Ti on C's site in C (Fd-3m) (charge -1, spin 1/2, about D2d symmetry, nucleus: C with 4 C at 1.54 to 1.56 Å, 2.96 Å from the atom with the most spin, mean of 4 alike) was studied in r2SCAN on HSE06 geometries (remark: in a test radical the isotropic part was over 25% off the all-electron value), where its ¹³C Fermi contact term a equals -2.10 MHz and its dipolar ¹³C hyperfine coupling constant T (A∥ = a_iso + 2T) equals 0.52 MHz.
Tiᵢ in 4H-SiC (P6₃mc, hexagonal) (4H polytype, charge +3, spin 1/2, about Cs symmetry, nucleus: C with 4 Si at 1.84 to 1.89 Å, 3.92 Å from the atom with the most spin) was studied in DD-PBE0 on HSE06 geometries, where its ¹³C Fermi contact term a equals 11.4 MHz, its dipolar ¹³C hyperfine coupling constant T (A∥ = a_iso + 2T) equals 1.33 MHz and its site spin magnetisation (Voronoi-cell integration) equals 0.011 electrons.